DFT results

[HSE06-D3(BJ)//r²SCAN+rVV10] Si(100)-2×1:H, with a single H on every dimer atom, reaction MoCl5 → MoCl5* (in which the surface's Si-Si bond parts), 1.18 nm² cell (remark: not checked against measurements; other bonds change too): energy of the adsorbed products relative to the separated reactants = -0.87 eV
[r²SCAN+rVV10] hydrogenated amorphous silicon, with 10% H (modelled as H12Si108), reaction Si-Si + HF → Si-F + H-Si of one molecule with one Si-Si bond, at one 2.49 Å bond picked for a low transition state, with the attacked Si bonded to 4 Si, and the leaving Si to 4 Si at angles of 82°, 111° and 132° to the bond (remark: barely checked against measurements; a learned potential made the glass; other bonds change too; some cells of the glass have a lower form; probably about 0.2 eV too low, to judge by coupled cluster on molecules; the highest of 2 saddles): transition-state energy relative to the gas-phase molecule and pristine glass = 0.58 eV
[PBEsol on r²SCAN geometries] hexagonal zirconium boride (space group P6/mmm), tungsten interstitial migration (remark: not checked against measurements; a lower path may be missing): migration energy in the (001) plane = 2.15 eV, upper bound on the migration barrier for three-dimensional diffusion = 2.29 eV, activation energy for migration as a true interstitial, with no stop on a host atom's site = 1.91 eV
[ωB97X-D3(BJ)] gaseous ZrCl4(SMe2)⁻, doublet, anion of: tetrachloro(dimethyl sulfide)zirconium: shortest Zr–Cl bond length (central atom to ligand) = 2.451 Å, longest Zr–Cl distance from the central atom to a ligand = 2.467 Å, Zr–S distance = 2.769 Å, smallest ∠(Cl–Zr–Cl) = 97 deg, largest ∠Cl–Zr–Cl = 136 deg, minimum Cl-Zr-S angle = 80 deg